Simulation summary

Within CCSD(T)//PBE0-D3(BJ), the gas-phase reaction BCl3 → BCl2 + Cl (remark: not checked against measurements) is found to have a molar enthalpy of reaction at 298 K of 488.1 kJ mol⁻¹.
Within HSE06 (partly with r2SCAN force constants) + T-matrix and Boltzmann transport, hydrogen in an interstitial position (H_i) in Ga1 N1 (q = +1, n_def = 1 × 10²⁰ cm⁻³, no scattering by free carriers) (remark: the same calculation in r2SCAN missed its lab check on dopants that give free carriers; the defect's scattering is probably a little low; rough, as an atom is too loosely held to be harmonic) is found to have a κ_lat perpendicular to c at 300 K of 109 W/mK and a κph(300 K) along c of 82.2 W/mK.